First-principles data

Formula, Symmetry, Case, Functional, low-frequency dielectric constant, experiment
β-Si3N4, -, under uniaxial strain of -0.5% in the [0001] direction, PBE, 8, "unstrained Si3N4 (P63/m): static permittivity = 7.9 (ceramic, hot-pressed, at 10 GHz)"
indium aluminum oxide InAlO3, P63/mmc, -, PBEsol, 10, -
calcite-type MgCO3, -, under uniaxial strain of +3.6% in the [11-20] direction, PBE, 8, "unstrained MgCO3 (R-3c): static permittivity = 8.1 (291 K, at 200 kHz)"
magnesium zinc oxide MgZnO2, P3m1, -, LDA, 7, -
Ag1 Br1 Cl1 Na1, R3m, (0001) in-plane biaxial strain of +1.5%, PBEsol, 10, -
stishovite (SiO2), -, -, PBEsol, 11, SiO2 (amorphous): static permittivity = 3.9 (298 K)
SnSiO4, P21/c, at 4 GPa, PBEsol, 14, -
C4 Si3 Sn1, P3m1, (0001) in-plane biaxial strain of -1.5%, PBEsol, 11, -